wurtzite Al0.67Sc0.33N with Mg on 2.08% of the cation sites and Si on 2.08% of the cation sites (stress-free, one quasi-random Al30Sc16SiMgN48 cell) was studied in DFT-LDA (remark: the same calculation in r2SCAN+rVV10 missed its lab check), where its electromechanical coupling coefficient k_t² equals 26.2 %.